First-principles data

Task: estimate the r²SCAN result for an O atom (bonded to 3 In and 1 Ga; 2.97 Å from the defect) at interstitial H (charge -1; as a hydroxyl; nearest metals Ga at 2.5 Å, Ga at 2.6 Å, Zn at 2.6 Å, In at 2.7 Å and Ga at 2.8 Å) in a-InGaZnO₄ (cooling rate 270 K/ps) (remark: such values missed their lab check; a learned potential made the glass; it may ionize in a larger cell; metals trap two of the electrons, and in HSE06 such forms are almost never as stable as charge +1; includes a lasting rearrangement of the glass).
Answer: ¹⁷O C_Q -3.25 MHz and EFG tensor asymmetry 0.87